| crystal | case | method | remark | result |
|---|---|---|---|---|
| intermediate in the insertion reaction BCl3 + GeH2 → BCl2GeH2Cl in the gas phase | singlet, with both the old and the new bonds, off the path | PW6B95-D3(BJ)//ωB97X-D3(BJ) | not checked against measurements | ΔH(298 K) relative to separated reactants -80.8 kJ/mol |
| Hf–Tl pair (neutral atoms, isolated) | lowest electronic state found, relative to the separate atoms | scalar-relativistic CCSD(T) | not checked against measurements; lacks spin-orbit coupling, which matters here | potential energy of interaction with the atoms 1.2 Å apart 135.5 eV; potential energy of interaction with the atoms 1.3 Å apart 89.83 eV; potential energy of interaction with the atoms 1.4 Å apart 60.32 eV; potential energy of interaction with the atoms 1.5 Å apart 40.84 eV; potential energy of interaction with the atoms 1.8 Å apart 12.18 eV; potential energy of interaction with the atoms 2 Å apart 4.824 eV |